Calculated properties

| Compound | Case | Theory | Shortest bond from adsorbate Rh to surface Rh [angstrom] | Minimum bond length from adsorbed-species oxygen to surface rhodium [angstrom] | Minimum bond length from adsorbed-species carbon to surface rhodium [angstrom] | Longest Rh–O bond in the adsorbed species [angstrom] | Longest O–C bond in the adsorbed species [angstrom] | Maximum C–C bond distance in the adsorbate [angstrom] |
|---|---|---|---|---|---|---|---|---|
| RhO(hfac) on Rh(111) | hfac: hexafluoroacetylacetonate | rev-vdW-DF2 | 2.53 | 2.02 | 2.17 | 2.10 | 1.39 | 1.55 |